WC gives rock-salt SnTe (ε_biax = +2% in the (001) plane, all other strains zero) an E_strained − E_unstrained of 10.43 meV per atom and a mean in-plane stress σ_∥ (positive = tensile) of 2.485 GPa.

DFT-r2SCAN gives Ti3Sr2BaO9 (P4/mmm, No. 123) (under biaxial strain of +1.6% in the (001) plane) an E_strained − E_unstrained of 6.599 meV per atom and a mean in-plane stress σ_∥ (positive = tensile) of 5.555 GPa.

DFT (LDA) predicts that ordered Cd0.625Hg0.375S0.875Se0.125 (R3m, No. 160) (under uniaxial strain of +4.5% in the [0001] direction, other dimensions fixed) has an E_strained − E_unstrained of 15.30 meV per atom and a σ (uniaxial, tension positive) of 4.347 GPa.

PET-OMAD-S (machine-learned potential) predicts that ordered HgS0.5Se0.5 (Cm, No. 8) (under biaxial strain of +1.6% in the (010) plane) has an E_strained − E_unstrained of 3.125 meV per atom and a mean in-plane stress σ_∥ (positive = tensile) of 1.142 GPa.

DFT-PBEsol gives Al2Mg3N4 (C2/c, No. 15) (under biaxial strain of -0.75% in the (010) plane) an E_strained − E_unstrained of 0.604 meV per atom and a mean in-plane stress σ_∥ (positive = tensile) of -1.128 GPa.

bond-order (force field) predicts that Cd2SeTe (Cm) (-2% biaxial strain in the (001) plane) has an E_strained − E_unstrained of 5.395 meV per atom and a mean in-plane stress σ_∥ (positive = tensile) of -1.536 GPa.

DFT-PBE predicts that Cd3ZnSe2Te2 (P3m1) (-4.5% uniaxial strain along [0001], other dimensions held) has an E_strained − E_unstrained of 15.35 meV per atom and a σ (uniaxial, tension positive) of -3.548 GPa.

DFT-PBE gives InHF2 (P4/mmm, No. 123) (ε_biax = +3% in the (001) plane, all other strains zero) an E_strained − E_unstrained of 19.01 meV per atom and a mean in-plane stress σ_∥ (positive = tensile) of 5.691 GPa.